Crystal & Functional & Remark & Hole barrier from the lower sheet into the upper [eV] \\
\hline
monolayer MoTeS stacked on monolayer WSeTe & r²SCAN+rVV10 with HSE06 band edges & unreliable, as it has next to no gap; this method failed a lab check: barrier for holes & 1.29 \\
HfSSe on PtSSe & r²SCAN+rVV10 with HSE06 band edges & this method failed a lab check: barrier for holes & 0.159 \\
monolayer MoTeSe stacked on monolayer zirconium disulfide & r²SCAN+rVV10 with HSE06 band edges & this method failed a lab check: barrier for holes & -1.14 \\
monolayer ZrSeS stacked on monolayer W$_{0.25}$Mo$_{0.75}$Se$_2$ & r²SCAN+rVV10 with HSE06 band edges & this method failed a lab check: barrier for holes & 0.664 \\
PdSe2 on InSe & r²SCAN+rVV10 with HSE06 band edges & this method failed a lab check: barrier for holes & -0.521 \\
monolayer tin selenide stacked on monolayer lead iodide & r²SCAN+rVV10 with HSE06 band edges & this method failed a lab check: barrier for holes & -2.11 \\
monolayer tin monoxide stacked on monolayer BiITe & r²SCAN+rVV10 with HSE06 band edges & this method failed a lab check: barrier for holes & 0.364 \\
monolayer Bi$_2$Te$_2$Se stacked on monolayer In2Se3-oct & r²SCAN+rVV10 with HSE06 band edges & this method failed a lab check: barrier for holes & -1.05 \\
monolayer tin disulfide stacked on monolayer indium monoselenide & r²SCAN+rVV10 with HSE06 band edges & this method failed a lab check: barrier for holes & 0.906 \\
LaOCl on SbI3 & r²SCAN+rVV10 with HSE06 band edges & this method failed a lab check: barrier for holes & 1.61 \\
monolayer CaFI stacked on monolayer gallium selenide & r²SCAN+rVV10 with HSE06 band edges & this method failed a lab check: barrier for holes & 0.712 \\
CaI2 on CdPSe3 & r²SCAN+rVV10 with HSE06 band edges & this method failed a lab check: barrier for holes & 0.860 \\
monolayer lanthanum oxybromide stacked on monolayer hafnium triselenide & r²SCAN+rVV10 with HSE06 band edges & this method failed a lab check: barrier for holes & 2.23 \\
monolayer SiH stacked on monolayer MoSi$_2$N$_4$ & r²SCAN+rVV10 with HSE06 band edges & this method failed a lab check: barrier for holes & -0.400 \\
monolayer tungsten ditelluride stacked on monolayer BiITe & r²SCAN+rVV10 with HSE06 band edges & unreliable, as it has next to no gap; this method failed a lab check: barrier for holes & -1.02 \\
monolayer bismuth oxychloride stacked on monolayer gallium selenide & r²SCAN+rVV10 with HSE06 band edges & this method failed a lab check: barrier for holes & 1.84 \\
monolayer cadmium bromide stacked on monolayer HfSeS & r²SCAN+rVV10 with HSE06 band edges & this method failed a lab check: barrier for holes & 1.76 \\
PtTe2 on WSTe & r²SCAN+rVV10 with HSE06 band edges & this method failed a lab check: barrier for holes & -0.156 \\
monolayer W$_{0.25}$Mo$_{0.75}$Te$_2$ stacked on monolayer PtSeTe & r²SCAN+rVV10 with HSE06 band edges & this method failed a lab check: barrier for holes & 0.226 \\
monolayer SiH stacked on monolayer antimony telluride & r²SCAN+rVV10 with HSE06 band edges & this method failed a lab check: barrier for holes & 0.387 \\
MoSe2 on GaTe & r²SCAN+rVV10 with HSE06 band edges & this method failed a lab check: barrier for holes & -0.0548 \\
monolayer In2Se3-tet stacked on monolayer hafnium nitride bromide & r²SCAN+rVV10 with HSE06 band edges & this method failed a lab check: barrier for holes & -1.51 \\
monolayer W$_{0.25}$Mo$_{0.75}$Te$_2$ stacked on monolayer PtSTe & r²SCAN+rVV10 with HSE06 band edges & this method failed a lab check: barrier for holes & 0.0793 \\
monolayer hafnium disulfide stacked on monolayer ZnPS$_3$ & r²SCAN+rVV10 with HSE06 band edges & this method failed a lab check: barrier for holes & 0.121 \\
monolayer hafnium nitride bromide stacked on monolayer lead iodide & r²SCAN+rVV10 with HSE06 band edges & this method failed a lab check: barrier for holes & 0.201 \\
monolayer magnesium chloride stacked on monolayer hafnium nitride chloride & r²SCAN+rVV10 with HSE06 band edges & this method failed a lab check: barrier for holes & 1.73 \\
monolayer cadmium chloride stacked on monolayer molybdenum trioxide & r²SCAN+rVV10 with HSE06 band edges & this method failed a lab check: barrier for holes & -0.666 \\
PtS2 on Mo0.25W0.75Se2 & r²SCAN+rVV10 with HSE06 band edges & this method failed a lab check: barrier for holes & 1.48 \\
CdCl2 on In2Se3-oct & r²SCAN+rVV10 with HSE06 band edges & this method failed a lab check: barrier for holes & 2.04 \\
monolayer scandium oxybromide stacked on monolayer In2Se3-oct & r²SCAN+rVV10 with HSE06 band edges & this method failed a lab check: barrier for holes & 1.18 \\
monolayer cadmium bromide stacked on monolayer W$_{0.75}$Mo$_{0.25}$Se$_2$ & r²SCAN+rVV10 with HSE06 band edges & this method failed a lab check: barrier for holes & 2.56 \\
monolayer platinum ditelluride stacked on monolayer WSSe & r²SCAN+rVV10 with HSE06 band edges & this method failed a lab check: barrier for holes & -0.678 \\